A sheet of BiSbTe3 in P2/m (1 layer) was studied in DFT-LDA (remark: doubtful: differences from other cells or methods may come from unequal k-meshes, smearings or other settings), where its cleaving energy equals 0.38 J/m^2.
InBP2 in P3m1, No. 156 was studied in DFT-LDA, where its electronic density of states near the Fermi level (within about 0.2 eV) equals 0.123 states/eV per atom.